| Compound | Symmetry | Method | Density [g/cm³] | Energy above competing phases [meV/atom] | Cohesive energy [eV/atom] |
|---|---|---|---|---|---|
| Al3RuO6 | R32 | r2SCAN meta-GGA | 5.13 | 72 | 6.09 |